{"compound": "amorphous indium gallium zinc oxide with an atomic ratio of In:Ga:Zn = 4:2:3", "system": "Ga atom (bonded to 4 O at 1.80 to 1.89 Å) (the higher in coupling of 2 such), sample 2, generated by quenching, no defect introduced", "method": "LAK on r²SCAN geometries", "remark": "such values missed their lab check; a learned potential made the glass", "quadrupole coupling C_Q of ⁷¹Ga [MHz]": 16.8}
{"compound": "low-density amorphous InGaZnO4 (4.75 g/cm³)", "system": "Ga atom (bonded to 5 O at 1.83 to 2.21 Å), sample 7, generated by quenching, no defect introduced", "method": "r2SCAN", "remark": "such values missed their lab check; a learned potential made the glass", "quadrupole coupling C_Q of ⁷¹Ga [MHz]": -27.1, "field-gradient asymmetry η": 0.81}
{"compound": "amorphous indium gallium zinc oxide with an atomic ratio of In:Ga:Zn = 2:1:2", "system": "Ga atom (bonded to 4 O; 3.74 Å from the defect) at an O vacancy (charge 0; the missing O was bonded to 1 In and 2 Ga; nearest metals Ga at 1.2 Å, In at 1.9 Å, Ga at 2.1 Å, Ga at 3.3 Å and Zn at 3.4 Å)", "method": "LAK on r²SCAN geometries", "remark": "such values missed their lab check; a learned potential made the glass; it may ionize in a larger cell", "quadrupole coupling C_Q of ⁷¹Ga [MHz]": -18.4}
{"compound": "amorphous ternary oxide containing gallium and zinc in a mole ratio of 5 to 1", "system": "Ga atom (bonded to 5 O; 3.20 Å from the defect) at interstitial H (charge -1; as H on metal; nearest metals Zn at 1.7 Å, Ga at 1.7 Å, Zn at 3.1 Å, Ga at 3.2 Å and Zn at 3.2 Å)", "method": "LAK on r²SCAN geometries", "remark": "such values missed their lab check; a learned potential made the glass; usually not the lowest form at this charge; includes a lasting rearrangement of the glass", "quadrupole coupling C_Q of ⁷¹Ga [MHz]": 13.8}
{"compound": "amorphous ternary oxide containing gallium and zinc in a mole ratio of 1 to 5", "system": "Ga atom (with a share of the trapped electrons; neighbours O at 1.83, 1.89 and 1.90 Å; nearest metal Zn at 2.60 Å; 1.55 Å from the defect) at an O vacancy (charge 0; the missing O was bonded to 1 Ga and 2 Zn; nearest metals Ga at 1.6 Å, Zn at 1.6 Å, Zn at 1.7 Å, Zn at 3.2 Å and Ga at 3.3 Å)", "method": "HSE06 on r²SCAN geometries", "remark": "such values missed their lab check; a learned potential made the glass", "quadrupole coupling C_Q of ⁷¹Ga [MHz]": -16.1, "field-gradient asymmetry η": 0.06}
{"compound": "amorphous ternary oxide containing indium and gallium in a mole ratio of 1 to 2", "system": "Ga atom (bonded to 4 O; 1.74 Å from the defect) at an O vacancy (charge +2; the missing O was bonded to 1 In and 2 Ga; nearest metals Ga at 1.7 Å, Ga at 1.9 Å, In at 2.2 Å, In at 3.2 Å and Ga at 3.5 Å)", "method": "r2SCAN", "remark": "such values missed their lab check; a learned potential made the glass", "quadrupole coupling C_Q of ⁷¹Ga [MHz]": -20.4, "field-gradient asymmetry η": 0.55}
{"compound": "amorphous indium gallium zinc oxide with an atomic ratio of In:Ga:Zn = 1:2:1", "system": "Ga atom (bonded to 4 O at 1.81 to 1.89 Å) (the 2nd highest in coupling of 3 such), sample 4, generated by quenching, no defect introduced", "method": "r2SCAN", "remark": "such values missed their lab check; a learned potential made the glass", "quadrupole coupling C_Q of ⁷¹Ga [MHz]": -12.5, "field-gradient asymmetry η": 0.76}
{"compound": "glassy Ga2O3", "system": "Ga atom (bonded to 4 O; to 5 O without the defect; 2.35 Å from the defect) at an O vacancy holding two H (charge +2; as one H on metal and a hydroxyl; the missing O was bonded to 4 Ga; nearest metals Ga at 1.8 Å, Ga at 2.1 Å, Ga at 2.2 Å, Ga at 2.4 Å and Ga at 3.3 Å)", "method": "LAK on r²SCAN geometries", "remark": "such values missed their lab check; a learned potential made the glass", "quadrupole coupling C_Q of ⁷¹Ga [MHz]": -23.4}
{"compound": "amorphous ternary oxide containing indium and gallium in a mole ratio of 1 to 5", "system": "Ga atom (bonded to 4 O; 3.93 Å from the defect) at an O vacancy (charge +2; the missing O was bonded to 3 Ga; nearest metals Ga at 2.0 Å, Ga at 2.2 Å, Ga at 2.3 Å, Ga at 3.2 Å and Ga at 3.9 Å)", "method": "r2SCAN", "remark": "such values missed their lab check; a learned potential made the glass; the sign means little, as η is near 1", "quadrupole coupling C_Q of ⁷¹Ga [MHz]": 9.1, "field-gradient asymmetry η": 0.94}
{"compound": "amorphous indium gallium zinc oxide with an atomic ratio of In:Ga:Zn = 2:2:1", "system": "Ga atom (bonded to 4 O at 1.84 to 1.89 Å), sample 8, generated by quenching, no defect introduced", "method": "r2SCAN", "remark": "such values missed their lab check; a learned potential made the glass; the sign means little, as η is near 1", "quadrupole coupling C_Q of ⁷¹Ga [MHz]": 15.9, "field-gradient asymmetry η": 0.92}
{"compound": "amorphous indium gallium zinc oxide with an atomic ratio of In:Ga:Zn = 1:3:6", "system": "Ga atom (with a share of the trapped electrons; neighbours O at 1.84, 1.87 and 1.93 Å; nearest metal Ga at 2.37 Å; 5.21 Å from the defect) at an O vacancy holding one H (charge -1; as H on metal; the missing O was bonded to 1 Ga and 3 Zn; nearest metals Ga at 1.8 Å, Zn at 1.9 Å, Zn at 2.2 Å, Zn at 2.6 Å and Zn at 3.3 Å)", "method": "LAK on r²SCAN geometries", "remark": "such values missed their lab check; a learned potential made the glass; metals trap two of the electrons, and in HSE06 such forms are almost never as stable as charge +1; the sign means little, as η is near 1", "quadrupole coupling C_Q of ⁷¹Ga [MHz]": -18.1, "field-gradient asymmetry η": 0.98}
{"compound": "amorphous ternary oxide containing indium and gallium in a mole ratio of 3 to 1", "system": "Ga atom (bonded to 4 O; 3.29 Å from the defect) at interstitial H (charge +1; as a hydroxyl; nearest metals In at 2.6 Å, In at 2.7 Å, In at 2.8 Å, In at 2.9 Å and In at 3.0 Å)", "method": "r2SCAN", "remark": "such values missed their lab check; a learned potential made the glass; includes a lasting rearrangement of the glass; the sign means little, as η is near 1", "quadrupole coupling C_Q of ⁷¹Ga [MHz]": 19.9, "field-gradient asymmetry η": 0.95}
{"compound": "amorphous indium gallium zinc oxide with an atomic ratio of In:Ga:Zn = 1:4:1", "system": "Ga atom (bonded to 4 O; 2.93 Å from the defect) at an O vacancy (charge +2; the missing O was bonded to 1 In and 2 Ga; nearest metals Ga at 2.1 Å, Ga at 2.3 Å, Ga at 2.5 Å, In at 2.9 Å and Ga at 2.9 Å)", "method": "HSE06 on r²SCAN geometries", "remark": "such values missed their lab check; a learned potential made the glass", "quadrupole coupling C_Q of ⁷¹Ga [MHz]": 18.3}
{"compound": "amorphous indium gallium zinc oxide with an atomic ratio of In:Ga:Zn = 2:1:1", "system": "Ga atom (bonded to 4 O; 3.28 Å from the defect) at interstitial H (charge -1; as H on metal; nearest metals Ga at 1.6 Å, In at 2.1 Å, Ga at 2.9 Å, Ga at 3.3 Å and Ga at 3.7 Å)", "method": "r2SCAN", "remark": "such values missed their lab check; a learned potential made the glass; usually not the lowest form at this charge; includes a lasting rearrangement of the glass", "quadrupole coupling C_Q of ⁷¹Ga [MHz]": 4.9, "field-gradient asymmetry η": 0.40}
{"compound": "amorphous In-Ga-Zn oxide (In:Ga:Zn = 5:1:6)", "system": "Ga atom (bonded to 4 O; 3.73 Å from the defect) at interstitial H (charge -1; as H on metal; nearest metals Zn at 1.6 Å, In at 2.0 Å, Zn at 3.0 Å, Ga at 3.1 Å and Zn at 3.2 Å)", "method": "r2SCAN", "remark": "such values missed their lab check; a learned potential made the glass; usually not the lowest form at this charge", "quadrupole coupling C_Q of ⁷¹Ga [MHz]": 22.4, "field-gradient asymmetry η": 0.38}
{"compound": "amorphous ternary oxide containing gallium and zinc in a mole ratio of 1 to 1", "system": "Ga atom (bonded to 4 O; 3.30 Å from the defect) (the lower in coupling of 2 such) at an O vacancy (charge 0; the missing O was bonded to 1 Ga and 3 Zn; nearest metals Zn at 1.5 Å, Ga at 1.7 Å, Zn at 1.8 Å, Zn at 2.5 Å and Ga at 3.3 Å)", "method": "HSE06 on r²SCAN geometries", "remark": "such values missed their lab check; a learned potential made the glass", "quadrupole coupling C_Q of ⁷¹Ga [MHz]": -20.9}